Calculated properties

1. ordered Ge1.5Si1.5N4 [#174], -1% uniaxial strain along [11-20]: HSE06@PBE theoretical band gap E_g 4.8 eV